Calculated properties

pristine Re(0001), ordered monolayer of the carboxylic acid C7H6O2 (R-COOH → RCOO* + ½ H2, R = phenyl), 3.81 molecules per nm², 2 per cell by optB88-vdW on rev-vdW-DF2 geometries (remark: not checked against measurements; a ring has leant over, and binds through its carbons) -> reaction energy per molecule (from the uncoated surface and the gas, negative if favourable) -1.97 eV